LiCdAs [P6_3mc] by PBEsol → average volume per atom 20.1 Å³/atom
Cs2PbO3 [Cmc2_1] by PBEsol → average volume per atom 22.1 Å³/atom
Nb2W3C2N3 [P-6m2] by SCAN → average volume per atom 10.6 Å³/atom
Y2NBi [P4/nmm], +1% biaxial strain in the (110) plane by PBEsol → average volume per atom 23.1 Å³/atom
MgCdZn3Se5 [R3m] by PBEsol → average volume per atom 24.2 Å³/atom
β-LiAl, +1.5% biaxial strain in the (110) plane by PBEsol → average volume per atom 16.2 Å³/atom
Rb4Li4Te3Se [I4mm] by r²SCAN → average volume per atom 31.2 Å³/atom
As4O2SeS3 [P1] by rVV10 → average volume per atom 21.6 Å³/atom
ZrAgGa [Amm2] by HSE06 → average volume per atom 18.3 Å³/atom
PdRuF6 [R-3] by PBEsol → average volume per atom 12.8 Å³/atom
Cu2SiS3 [Cmc2_1], +2% uniaxial strain along [100] by SevenNet-l3i5 (machine-learned potential) → average volume per atom 17.9 Å³/atom
BaV2P2 [I4/mmm] by r²SCAN → average volume per atom 19.7 Å³/atom
V2Cr2Mo [Amm2] by r²SCAN → average volume per atom 12.9 Å³/atom
Ge2BiSbTe5 [Cm] by PBEsol → average volume per atom 30.6 Å³/atom
ZrSn2S2Se4 [P3m1] by LDA → average volume per atom 23.3 Å³/atom
HfFe5 [P2/m] by HSE06 → average volume per atom 14.2 Å³/atom